When a vacancy–Y defect pair (V_O–Y_Hf) in baddeleyite-type HfO2 (on the O site with 3 Hf neighbours at a mean 2.08 Å, net spin 0 μB at charge +1 and 1 μB at charge 0, in a metastable form at charge 0) is calculated with HISS (remark: such values missed their lab check), the E_rel (q = +1, from the q = 0 geometry) is 1.38 eV, the HR factor, q = +1, starting at the q = 0 geometry is 43, the effective vibrational quantum ħΩ at charge +1 along the generalized coordinate Q between charge states +1 and 0 is 28 meV, the E_rel (q = 0, from the q = +1 geometry) is 1.41 eV, the HR factor, q = 0, starting at the q = +1 geometry is 42 and the effective vibrational quantum ħΩ at charge 0 along the generalized coordinate Q between charge states +1 and 0 is 29 meV.
We ran r2SCAN+rVV10 on rescaled r2SCAN geometries on interstitial F in CoSi2 (Fm-3m) (under 1 bar each of HF and H2, if no compound forms) (remark: not checked against measurements) and found that its base-10 logarithm of the solid solubility of fluorine at 100 °C in atoms per matrix atom is -29.9, its base-10 logarithm of the solid solubility of fluorine at 400 °C in atoms per matrix atom is -18.0 and its base-10 logarithm of the solid solubility of fluorine at 800 °C in atoms per matrix atom is -12.3.
We ran transition-state theory on PBEsol with r2SCAN+rVV10's prefactor on a single Ga adatom on Si(100)-(2×1), with one H on each dimer atom (remark: the same calculation in r2SCAN+rVV10 missed its lab check on barriers; only a scale, as the barrier is under 3 kT) and found that its single-path hopping rate in the most favorable direction at 25 °C is 6.7e+11 s⁻¹, its single-path hopping rate in the most favorable direction at 100 °C is 8.2e+11 s⁻¹, its single-path hopping rate in the most favorable direction at 250 °C is 1e+12 s⁻¹ and its single-path hopping rate in the most favorable direction at 400 °C is 1.2e+12 s⁻¹.
We ran ωB97M-V/SMD//B3LYP-D4 on the first intermediate in the aqueous cleavage of the Zr-O bond of ZrF3-OZr(OH)3 (a cluster model of ZrO2) by H2O2 (keeping its O-O bond) (3 further explicit waters, etchant at 1 mol/L, a path on which the metal first binds the new group; at this point: with the bond whole and a new group other than water on the metal) and found that its Wiberg bond index of the Zr–O bond to the leaving group is 0.47.